DFT results

r2SCAN on r2SCAN+rVV10 geometries run on free-standing (111) slab of polar orthorhombic (Pca21) ZrO₂ with 6 cation layers, polar axis c, with 1 × (OH⁻ added on the positive face and H⁺ added on the negative face), doped with 1 Ti for Zr per 46 Å² cell, dopants in the middle layers (remark: not checked against measurements) finished: E_sol (from rutile TiO₂, releasing m-ZrO₂) = 0.423 eV per Ti
LDA on r2SCAN+rVV10 geometries run on free-standing (111) slab of polar orthorhombic (Pca21) HfO₂ with 6 cation layers, polar axis c, with 1 × (OH⁻ added on the positive face and H⁺ added on the negative face), doped with 1 Ti for Hf per 45 Å² cell, dopants in the outermost cation layer at the polarization's positive face (remark: not checked against measurements) finished: E_sol (from rutile TiO₂, releasing m-HfO₂) = 0.015 eV per Ti